DFT results

Formula  Symmetry  System  experiment  Method  Remark  Result
Zn6SSe5  P3m1  -  -  DFT (r2SCAN)  -  lowest optical phonon frequency at Γ (imaginary shown as negative) 33.76 cm^-1; mean phonon thermal conductivity κph at a temperature of 300 K 13.66 W m⁻¹ K⁻¹; κph(300 K) perpendicular to the c axis 14.82 W m⁻¹ K⁻¹; κl,avg (300 K, no isotope scattering) 14.25 W m⁻¹ K⁻¹
Sc5C  R-3m  -  -  DFT (PBEsol)  -  lowest optical phonon frequency at Γ (imaginary shown as negative) 45.61 cm^-1
Cs3NaAuI2Cl  Pm  -  -  DFT (r2SCAN)  -  lowest optical phonon frequency at Γ (imaginary shown as negative) 23.66 cm^-1; average high-frequency dielectric constant 2.769; static refractive index n(0) averaged over directions 1.664
Hf3Te2  I4/mmm  +4.5% uniaxial strain along [100]  -  HSE06+D3(BJ)  -  lowest optical phonon frequency at Γ (imaginary shown as negative) 68.59 cm^-1
SrMoO4  C2/c  -  SrMoO4 (I41/a): refractive index = 1.91 (at 589 nm)  DFT (r2SCAN)  -  lowest optical phonon frequency at Γ (imaginary shown as negative) 72.06 cm^-1; average high-frequency dielectric constant 3.543; static refractive index n(0) averaged over directions 1.882
Zn4BeS4Te  R3m  -3.6% uniaxial strain along [11-20], other dimensions held  -  DFT (PBEsol)  -  lowest optical phonon frequency at Γ (imaginary shown as negative) 31.73 cm^-1
ordered TiS2Br1.5Cl0.5  P1  -  -  HSE06+D3(BJ)  -  lowest optical phonon frequency at Γ (imaginary shown as negative) 81.66 cm^-1
TiTa4Mo  C2/m  -1.5% uniaxial strain along [100]  -  DFT (PBEsol)  -  lowest optical phonon frequency at Γ (imaginary shown as negative) 103.6 cm^-1
CaAsH  P21/m  -  -  hybrid DFT (HSE06)  -  lowest optical phonon frequency at Γ (imaginary shown as negative) 74.53 cm^-1
In5P2As3  Cm  at 6 GPa  -  GFN1-xTB (tight binding)  -  lowest optical phonon frequency at Γ (imaginary shown as negative) -28.76 cm^-1
Pd3Ca2Si  R-3m  -  -  DFT (PBEsol)  -  lowest optical phonon frequency at Γ (imaginary shown as negative) 85.31 cm^-1; ρph(300 K) in the ab plane 17.49 uOhm cm; phonon resistivity ρph parallel to c at T = 300 K 7.595 uOhm cm; dimensionless electron–phonon coupling λel-ph 0.177; electron mean free path (EMFP) at 300 K 18.14 nm
Zn2Ni6N  Fm-3m  -  -  PET-OMat-S (machine-learned potential)  -  lowest optical phonon frequency at Γ (imaginary shown as negative) 109.2 cm^-1
Y3AgAl3Si2  P-62m  -  -  PET-OMat-S (machine-learned potential)  -  lowest optical phonon frequency at Γ (imaginary shown as negative) 100.0 cm^-1
W4Nb2TaAg  C2/m  -  -  DFT (PBEsol)  -  lowest optical phonon frequency at Γ (imaginary shown as negative) 81.01 cm^-1; dimensionless electron–phonon coupling λel-ph 0.563; electron mean free path (EMFP) at 300 K 4.813 nm
NiMnCr4Se8  F-43m  -  -  DFT (r2SCAN)  doubtful: the run may have ended in a false, metastable or unconverged electronic or spin state  lowest optical phonon frequency at Γ (imaginary shown as negative) -488.4 cm^-1
Al3RhTi2  P3m1  -  -  DFT (PBEsol)  -  lowest optical phonon frequency at Γ (imaginary shown as negative) 52.48 cm^-1; ρph(300 K) in the ab plane 31.74 uOhm cm; phonon resistivity ρph parallel to c at T = 300 K 241.4 uOhm cm; dimensionless electron–phonon coupling λel-ph 0.393; electron mean free path (EMFP) at 300 K 5.029 nm
Tl3In2Cl2Br3  Cm  +2.4% biaxial strain in the (001) plane, other dimensions held  -  hybrid DFT (HSE06)  -  lowest optical phonon frequency at Γ (imaginary shown as negative) 11.27 cm^-1
In2Si  I4/mcm  on the lattice of In2Al  -  DFT (r2SCAN)  -  lowest optical phonon frequency at Γ (imaginary shown as negative) -31.15 cm^-1
Sr2MgZn  P4/mmm  +2.25% shear strain between [100] and [001]  -  DFT (r2SCAN)  -  lowest optical phonon frequency at Γ (imaginary shown as negative) 77.88 cm^-1
Au2Pd3Ti  Cmmm  -  -  DFT (r2SCAN)  -  lowest optical phonon frequency at Γ (imaginary shown as negative) 82.99 cm^-1
ordered Ca2AsCl0.5I0.5  R-3m  -  -  DFT (LDA)  -  lowest optical phonon frequency at Γ (imaginary shown as negative) 49.26 cm^-1
Ti3Sn  Pm-3m  +1.6% biaxial strain in the (001) plane  -  PET-OMat-S (machine-learned potential)  -  lowest optical phonon frequency at Γ (imaginary shown as negative) 148.2 cm^-1
Al2MnV  F-43m  -2% uniaxial strain along [110]  -  PET-OMat-S (machine-learned potential)  -  lowest optical phonon frequency at Γ (imaginary shown as negative) 189.0 cm^-1
GaSrN  P4/nmm  -2% uniaxial strain along [100]  -  DFT (r2SCAN)  -  lowest optical phonon frequency at Γ (imaginary shown as negative) 57.10 cm^-1